DFT results

Q: What does LAK on r2SCAN geometries give for an O atom (neighbours Ga at 1.83 Å (which has 3 O), In at 2.16 Å (5 O), In at 2.20 Å (6 O); 4.43 Å from the defect) at an O vacancy holding one H (charge 0; as H on metal; the missing O was bonded to 3 In; nearest metals In at 1.9 Å, In at 2.3 Å, In at 2.8 Å, In at 3.1 Å and Ga at 3.1 Å) in amorphous In-Ga-Zn oxide (In:Ga:Zn = 4:1:1) (remark: not checked against measurements; a learned potential made the glass; the structure isn't a minimum in HSE06; this form is never the stable one in HSE06)?
A: The isotropic ¹⁷O hyperfine constant a$_{iso}$ is -50.6 MHz, the principal ¹⁷O hyperfine coupling constant of smallest magnitude is -35.5 MHz, the intermediate-magnitude ¹⁷O A-tensor principal component is -36.0 MHz and the ¹⁷O hyperfine tensor eigenvalue of greatest magnitude is -80.3 MHz.

Task: estimate the LAK on r2SCAN geometries result for an O atom (neighbours Zn at 1.97 Å (which has 4 O), In at 2.09 Å (5 O), In at 2.16 Å (4 O), In at 2.39 Å (6 O); 3.8 Å from the defect) at an O vacancy (charge +1; the missing O was bonded to 2 In, 1 Ga and 1 Zn; nearest metals Ga at 2.2 Å, Zn at 2.2 Å, In at 2.4 Å, In at 2.7 Å and In at 3.2 Å) in amorphous InGaZnO_x (In/Ga/Zn molar ratio 2/1/1) (remark: not checked against measurements; a learned potential made the glass; this form is never the stable one in HSE06).
Answer: isotropic ¹⁷O hyperfine constant a$_{iso}$ -107 MHz, principal ¹⁷O hyperfine coupling constant of smallest magnitude -87.0 MHz, intermediate-magnitude ¹⁷O A-tensor principal component -87.0 MHz and ¹⁷O hyperfine tensor eigenvalue of greatest magnitude -147 MHz

Task: estimate the HSE06 on r2SCAN geometries result for an O atom (neighbours Ga at 1.84 Å (which has 3 O), Ga at 1.88 Å (5 O), Zn at 2.01 Å (4 O), Zn at 2.49 Å (5 O); 4.88 Å from the defect) at an O vacancy holding one H (charge 0; as H on metal; the missing O was bonded to 1 In and 2 Ga; nearest metals Ga at 1.8 Å, Ga at 2.3 Å, Ga at 3.1 Å, In at 3.4 Å and Ga at 3.5 Å) in amorphous InGaZnO_x (In/Ga/Zn molar ratio 1/2/1) (remark: not checked against measurements; a learned potential made the glass; this form is never the stable one in HSE06).
Answer: isotropic ¹⁷O hyperfine constant a$_{iso}$ -82.0 MHz, principal ¹⁷O hyperfine coupling constant of smallest magnitude -67.0 MHz, intermediate-magnitude ¹⁷O A-tensor principal component -67.0 MHz and ¹⁷O hyperfine tensor eigenvalue of greatest magnitude -111 MHz

Task: estimate the r²SCAN result for an O atom (neighbours Zn at 1.95 Å (which has 4 O), In at 2.17 Å (3 O), In at 2.19 Å (5 O), In at 2.25 Å (5 O); 2.82 Å from the defect) at an O vacancy holding one H (charge 0; as H on metal; the missing O was bonded to 4 In; nearest metals In at 2.2 Å, In at 2.3 Å, In at 2.6 Å, In at 2.7 Å and Ga at 3.6 Å) in low-density amorphous structure of InGaZnO$_4$ at 5.53 grams per cubic centimetre (remark: not checked against measurements; a learned potential made the glass; this form is never the stable one in HSE06).
Answer: isotropic ¹⁷O hyperfine constant a$_{iso}$ -91.0 MHz, principal ¹⁷O hyperfine coupling constant of smallest magnitude -73.0 MHz, intermediate-magnitude ¹⁷O A-tensor principal component -73.0 MHz and ¹⁷O hyperfine tensor eigenvalue of greatest magnitude -127 MHz

Task: estimate the LAK on r2SCAN geometries result for an O atom (neighbours Ga at 1.86 Å (which has 3 O), Ga at 1.87 Å (4 O), In at 2.18 Å (5 O); 2.92 Å from the defect) at an O vacancy with one H 2.3 Å away (charge 0; as H on metal; the missing O was bonded to 2 Ga and 1 Zn; the metals nearest to the vacant site are Ga at 1.6 Å, Zn at 2.6 Å, Ga at 2.9 Å, Zn at 3.4 Å and Ga at 3.4 Å) in amorphous InGaZnO_x (In/Ga/Zn molar ratio 2/3/1) (remark: not checked against measurements; a learned potential made the glass; this form is never the stable one in HSE06).
Answer: isotropic ¹⁷O hyperfine constant a$_{iso}$ -84.0 MHz, principal ¹⁷O hyperfine coupling constant of smallest magnitude -73.0 MHz, intermediate-magnitude ¹⁷O A-tensor principal component -74.0 MHz and ¹⁷O hyperfine tensor eigenvalue of greatest magnitude -106 MHz

Q: What does LAK on r2SCAN geometries give for an O atom (neighbours Ga at 1.84 Å (which has 4 O), Zn at 1.97 Å (4 O), Zn at 2.02 Å (3 O), Zn at 2.18 Å (4 O); 2.63 Å from the defect) at an O vacancy holding one H (charge 0; as H on metal; the missing O was bonded to 1 Ga and 3 Zn; nearest metals Zn at 1.7 Å, Zn at 2.0 Å, Ga at 2.2 Å, Zn at 2.7 Å and Zn at 3.0 Å) in amorphous Ga-Zn oxide (Ga:Zn = 1:1) (remark: not checked against measurements; a learned potential made the glass; it may ionize in a larger cell; this form is never the stable one in HSE06)?
A: The isotropic ¹⁷O hyperfine constant a$_{iso}$ is -96.0 MHz, the principal ¹⁷O hyperfine coupling constant of smallest magnitude is -88.0 MHz, the intermediate-magnitude ¹⁷O A-tensor principal component is -88.0 MHz and the ¹⁷O hyperfine tensor eigenvalue of greatest magnitude is -112 MHz.

Q: What does LAK on r2SCAN geometries give for an O atom (neighbours Ga at 1.89 Å (which has 3 O), Zn at 1.99 Å (4 O), Zn at 2.03 Å (5 O), Zn at 2.22 Å (4 O); 3.15 Å from the defect) at an O vacancy (charge +1; the missing O was bonded to 2 Ga and 1 Zn; nearest metals Zn at 1.4 Å, Ga at 2.1 Å, Ga at 2.5 Å, Ga at 2.7 Å and Ga at 3.3 Å) in amorphous Ga-Zn oxide (Ga:Zn = 1:2) (remark: not checked against measurements; a learned potential made the glass; this form is never the stable one in HSE06)?
A: The isotropic ¹⁷O hyperfine constant a$_{iso}$ is -55.1 MHz, the principal ¹⁷O hyperfine coupling constant of smallest magnitude is -40.8 MHz, the intermediate-magnitude ¹⁷O A-tensor principal component is -41.3 MHz and the ¹⁷O hyperfine tensor eigenvalue of greatest magnitude is -83.1 MHz.

Q: What does r²SCAN give for an O atom (neighbours Zn at 2.00 Å (which has 4 O), Zn at 2.04 Å (5 O), In at 2.28 Å (5 O), Zn at 2.37 Å (4 O), In at 2.53 Å (5 O); 2.25 Å from the defect) at an O vacancy with one H 2.8 Å away (charge 0; as H on metal; the missing O was bonded to 2 In, 1 Ga and 1 Zn; the metals nearest to the vacant site are In at 1.2 Å, Zn at 1.9 Å, Ga at 2.5 Å, In at 3.2 Å and Zn at 3.4 Å) in amorphous In-Ga-Zn oxide (In:Ga:Zn = 1:3:6) (remark: not checked against measurements; a learned potential made the glass; it may ionize in a larger cell; this form is never the stable one in HSE06)?
A: The isotropic ¹⁷O hyperfine constant a$_{iso}$ is -123 MHz, the principal ¹⁷O hyperfine coupling constant of smallest magnitude is -110 MHz, the intermediate-magnitude ¹⁷O A-tensor principal component is -110 MHz and the ¹⁷O hyperfine tensor eigenvalue of greatest magnitude is -149 MHz.